Simulation summary

(100)-oriented Si3CGe2 surface (space group I-4m2), 5.5-Å-thick slab passivated with hydrogen by DFT (PBEsol) -> E_vac − E_CBM 3.68 eV
Zn2InAl3O8 (space group Cm), neutral Al vacancy (site 2 of 3), 28-atom cell by r2SCANh -> calculated max. energy gap near E_F 2.707 eV, calculated E_gap (HOMO-LUMO) 0.329 eV, net magnetic moment of the simulation cell (spin only) 3 μ_B, maximum local spin moment 0.581 μ_B
Ba2CaHf2ZrO9 (space group Amm2) by r2SCAN meta-GGA (remark: doubtful: it includes the strain energy of another functional's geometry) -> ΔH_f -3.64 eV per atom
(110)-oriented SiO2 surface (space group I-4), film 12.5 angstroms in thickness by DFT (PBE) -> average nearest-neighbor distance ⟨d_NN⟩ 1.616 Å, extent of the slab's atomic coordinates along the surface normal 11.91 Å, closest atom–atom distance 1.533 Å
NbVO5 (space group Pmc21) by PBE0 -> calculated band gap 3.46 eV
(11-20)-oriented Ru3Cu surface (space group P-6m2), film 4.1 angstroms in thickness by DFT (PBE) -> specific surface energy 2.74 J/m^2
Co2NiSi6 (space group Immm) by DFT-LDA -> DOS near E_F (about ±0.2 eV) 0.238 states/eV per atom
BiSbTe3 (space group R3m), sheet, thickness 1 layer by LDA+SOC -> ionization potential (IP) 5.23 eV
W4Ag (space group I4/mmm), indium atom occupying a silver lattice site (In_Ag), 1 out of 5 by DFT (PBEsol) -> substitutional energy -0.93 eV
(010)-oriented ScAlN2 surface (space group Pmmn), film 6.5 angstroms in thickness by DFT (PBEsol) -> ionization potential (IP) 4.03 eV
TiTaCN (space group R3m), sulfur atom occupying a carbon lattice site (S_C), 1 out of 7 by r2SCAN meta-GGA -> length of lattice vector a 3.122 Å, unit-cell parameter c 15.30 Å, mean dopant-site bond length (CN = 6) 2.421 Å, change in cell volume per atom 3.498 %
AlGaMgO4 (space group R3m), neutral antisite aluminum on the gallium sublattice (Al_Ga), 28 atoms per supercell, pure elements as reference by DFT-LDA -> E_f -3.31 eV
MgCd3S4 (space group P21/m), Te substituting for S (next to 6 Cd), 1 in 16 by DFT (PBEsol) -> length of lattice vector a 6.618 Å, cell length b 3.814 Å, unit-cell parameter c 12.67 Å, mean dopant-site bond length (CN = 6) 2.850 Å, change in cell volume per atom 2.526 %
VCr2AlO6 (space group R3) by HSEsol (remark: not the ground state) -> maximum local spin moment 2.498 μ_B
InGa3P2As2 (space group Fmm2) by PBE+D4 -> mean atomic volume 22.6 A^3/atom
H2CrO2 (space group Cmc21), sheet, 1 layer by r2SCAN+rVV10 (remark: not the ground state) -> maximum local spin moment 2.963 μ_B
Sc5N4P (space group R-3m), neutral vacancy on the scandium sublattice (V_Sc) (site 2 of 3), 30 atoms per supercell, pure elements as reference by DFT (PBE) -> E_f 5.87 eV
Sn4S3O, sheet by DFT (PBEsol) -> E_vac − E_CBM 3.45 eV
Ag8SO3 (space group F-43m) by PBE+D3(BJ) -> calculated band gap 0.42 eV
(100)-oriented T′-La2CuO4 surface (space group I4/mmm), film 8.0 angstroms in thickness by DFT (PBEsol) (remark: doubtful: it includes the strain energy of another functional's geometry) -> specific surface energy 1.22 J/m^2
TiSb2 (space group I4/mcm), (101) surface, 6.5 Å film by r2SCAN meta-GGA -> DOS near E_F (about ±0.2 eV) 0.500 states/eV per atom
Ta4NbC5 (space group R-3m), W substituting for Ta (site 1 of 2), 8.33% W by DFT-LDA -> DOS near E_F (about ±0.4 eV) 0.334 states/eV per atom
Fe2CoPt2Ni3 (space group C2/m) by DFT (PBE) -> average distance from Ni to its 12 nearest neighbors 2.609 Å
simple cubic Ge (space group Pm-3m) by DFT-LDA -> DOS near E_F (about ±0.4 eV) 0.465 states/eV per atom
HfTiS2Se2 (space group Pm), neutral antisite selenium on the sulfur sublattice (Se_S) (next to 2 Hf and 1 Ti), simulation box of 24 atoms by r2SCAN+D3(BJ) -> average outward displacement of the defect's nearest neighbors 0.027 Å, max. displacement of host atoms 0.036 Å
Ti4FeCo3 (space group Im-3m) by DFT (PBEsol) -> DOS near E_F (about ±0.4 eV) 0.923 states/eV per atom, spin polarization ratio near the Fermi energy 21.24 %, maximum local spin moment 0.682 μ_B, energy relative to the composition-weighted average of TiFe and TiCo in their Pm-3m forms 2.728 meV/atom
1T-PtSe2 (space group P-3m1), sheet, 5 layers by DFT-LDA -> WF 5.00 eV
CoNiGeSi (space group P21/m) by MACE-MPA-0 (machine-learned potential) -> arithmetic mean of the Voigt and Reuss shear moduli 71.59 GPa, E_VRH 187.2 GPa, Poisson's ratio (Voigt–Reuss–Hill average) 0.307, longitudinal sound speed in the polycrystalline material 5.999 km s⁻¹, polycrystalline shear wave velocity 3.163 km s⁻¹, Debye temperature Θ_D from the average sound velocity 451.7 K
(11-20)-oriented CdZnTe2 surface (space group P3m1), film 6.6 angstroms in thickness by DFT (PBEsol) -> ionization potential (IP) 5.47 eV
Zr3Mn8Al (space group P3m1) by DFT (PBE) -> net magnetic moment μ 0.18 μ_B/atom
Ru2Rh (space group Cmcm) by DFT (PBE) -> calculated band gap 0.00 eV
TiNbAl6 (space group C2/m), neutral hydrogen interstitial (H_i), simulation box of 24 atoms by r2SCAN meta-GGA -> max. displacement of host atoms 0.069 Å